DFT results

crystal	system	theory	remark	max. recoil energy (target O atoms) [eV]	max. recoil energy (target Si atoms) [eV]	max. recoil energy (target C atoms) [eV]	max. recoil energy (target H atoms) [eV]
a-SiO₂ with an areal Si-CH₃ density of 4.1 per nm²	one impact of a neutral 50 eV Ar atom, incident along the normal, on a line that passes 0.98 Å from H 1.2 Å above the top and 1.54 Å from H 1.4 Å above the top, slab at 0 K	r2SCAN molecular dynamics	the total energy wasn't well conserved; one trajectory, not a mean; a learned potential made the glass	3.57	1.84	6.18	1.54